Computed values

Q: What does a photovoltaic cell's simulation (drift-diffusion, with HSE06's gap and AMSET on r²SCAN's bands) give for Ca2PbTe3 (Immm) (light: 638, lifetime: 1, gap: HSE06, bands: semilocal)?
A: The cell efficiency under the laser at 638 nm is 55.8 %, the open-circuit voltage under the laser at 638 nm is 1.27 V, the short-circuit current per watt under the laser at 638 nm is 513 mA/W and the fill factor under the laser at 638 nm is 86 %.

Task: estimate the r2SCAN meta-GGA result for hexagonal TiNbMn3Fe (P63mc).
Answer: net moment 0.0 μB per atom

Task: estimate the r2SCAN meta-GGA result for orthorhombic manganese monophosphide (Pnma).
Answer: shear modulus 116 GPa and Young's modulus 256 GPa

Task: estimate the r²SCAN+U result for trigonal TiIrF5 (P-3m1).
Answer: density 4.79 g/cm³ and energy above competing phases 156 meV/atom